We ran r²SCANh on YCuO$_{3}$ (Pbcm) and found that its calculated band gap is 2.09 eV.